Calculated properties

Within RPBE on rescaled r2SCAN geometries, the bound S–vacancy pair, with the vacancy on the Si site, in tetragonal tungsten disilicide in I4/mmm, no. 139 (5 W and 9 Si around S, counting Si vacancy formation relative to pure Si, S supplied by H2S with loss of H2) (remark: not checked against measurements; vacancy energies converge slowly with the cell's size in this crystal) is found to have a solution energy (without zero-point energy) of 2.42 eV and a solution energy (with zero-point energy from r2SCAN) of 2.35 eV.
An O atom (bonded to 3 Ga; 2.82 Å from the defect) at an O vacancy (charge +2; the missing O was bonded to 1 In and 3 Ga; nearest metals Ga at 2.1 Å, Ga at 2.2 Å, Ga at 2.3 Å, In at 2.5 Å and Ga at 3.1 Å) in amorphous In-Ga-Zn oxide (In:Ga:Zn = 1:4:1) was studied in r2SCAN (remark: such values missed their lab check; a learned potential made the glass; includes a lasting rearrangement of the glass), where its quadrupole coupling C_Q of ¹⁷O equals 5.89 MHz and its field-gradient asymmetry η equals 0.71.
Within HSE06, Pd on Ga's site in wurtzite GaN in P63mc (charge +1, spin 1, about C3v symmetry, nucleus: Ga with 4 N at 1.93 to 2.00 Å, 3.23 Å from the atom with the most spin, mean of 3 alike) is found to have a quadrupole coupling eQVzz/h of ⁶⁹Ga of 17.5 MHz, a field-gradient asymmetry η of 0.38, a net spin on the atom (in its Voronoi cell) of 0.004 electrons, a net s spin on the atom (in its PAW sphere) of 0.001 electrons and a net p spin on the atom (in its PAW sphere) of 0.004 electrons.
Within RPBE on r2SCAN geometries, Mo migration by the vacancy mechanism in RhAl in Pm-3m (on Al's site, paired with a vacancy of Al) (remark: not checked against measurements; activation energies built on it missed their lab check) is found to have a migration barrier (in all three dimensions) of 2.79 eV and a top of the highest hop in which the guest moves (above the lowest guest-vacancy pair) of 2.79 eV.
the intermediate in the aqueous cleavage of the Si-Si bond of SiH(OSiH3)2-SiH3 (a cluster model of silicon's native oxide) by water (helped by H3PO4) (3 further explicit waters, etchant at 1 mol/L, associative path; at this point: adduct) was studied in B3LYP-D4/C-PCM, where its Si-Si distance (bond to the leaving group) equals 2.350 Å.
Co(iPr-dad)2 adsorbed on Co/Si-terminated CoSi(100) precovered with 3.8 I per nm² (1.56 nm² cell, iPr-dad: 1,4-diisopropyl-1,4-diazabutadiene) was studied in rev-vdW-DF2 (remark: this method missed its lab check on clean surfaces; the search may have missed a lower arrangement of the layer), where its adsorption energy (negative if bound) equals -2.33 eV.
Within r2SCAN on HSE06 geometries, a W_{Hf}-Ca_{Hf} pair in baddeleyite-type hafnium oxide (charge -1, spin 1/2, about C1 symmetry, nucleus: O with 1 W at 1.94 Å and 2 Hf at 2.14 to 2.16 Å, 1.94 Å from the atom with the most spin) (remark: in a test radical the isotropic part was over 25% off the all-electron value) is found to have an isotropic ¹⁷O hyperfine coupling a of -0.41 MHz and an axial ¹⁷O hyperfine coupling b (A∥ = a + 2b) of -4.95 MHz.
A Hf_{Si}-B_{Si} pair in α-quartz silica in P3_221, no. 154 (charge 0, spin 1/2, about C1 symmetry, nucleus: Si with 4 O at 1.60 to 1.65 Å, 3.02 Å from the atom with the most spin) was studied in DD-PBE0 on HSE06 geometries, where its net spin on the atom (in its Voronoi cell) equals -0.002 electrons.
a V_O–H pair near the Al2O3/Al0.25Ga0.75N(0001) heterointerface (0.8 Å deep in a-Al2O3 on Ga-face Al0.25Ga0.75N (0001), interface 1) was studied in HSE06 (remark: one site in one model; the passivant doesn't stay bonded at the defect), where its net spin moment (charge state +3) equals 0.00 μB, its length of the H atom's shortest bond, to O (charge state +3) equals 0.967 Å and its intrinsic atomic orbital (IAO) charge of the H atom (charge state +3) equals 0.40 e.
Within rev-vdW-DF2, the reaction Ta(N(CH3)2)5(g) + 3 N2H4(g) → TaN(s) + 10 HCN(g) + 16 H2(g) (remark: this method missed its lab check, putting depositions too far uphill) is found to have an electronic reaction energy of 16.11 eV, a reaction free energy with each gas at 1 bar (200 °C) of -2.39 eV, a reaction free energy with each gas at 1 bar (300 °C) of -5.40 eV and a reaction free energy with each gas at 1 bar (400 °C) of -8.44 eV.
Within rev-vdW-DF2//r2SCAN+rVV10, the reaction O-H* + Sn(NMe2)4 → O-Sn(NMe2)3* + HNMe2 (first ligand exchange) on m-ZrO2(-111) carrying 2.3 terminal OH/nm², 2.3 bridging OH/nm² and 2.3 H2O/nm² (surface cell area 1.33 nm²) (remark: r2SCAN+rVV10 missed its lab check on barriers; a barrierless path may exist; a lower path may exist) is found to have an activation barrier (from the adsorbed state) of 0.06 eV, a transition-state energy (relative to the separated reactants) of -1.02 eV and a reverse barrier (from the adsorbed products) of 0.12 eV.
Within HSE06, a Vac_{O}-S_{O} pair in β-gallium oxide in C2/m, no. 12 (3-fold Ga-coordinated O site (mean distance 1.91 Å) and 4-fold Ga-coordinated O site (mean distance 2.01 Å), total magnetic moment 1 μB for q = +3 and 0 μB for q = +2) (remark: one charge is never the lowest (negative U); the same atoms are lower as another defect; the pair isn't bound at some charges) is found to have a mass-weighted displacement ΔQ between the charge states (+3/+2) of 2.73 amu^½ Å and a largest displacement of an atom between the charge states (+3/+2) of 0.30 Å.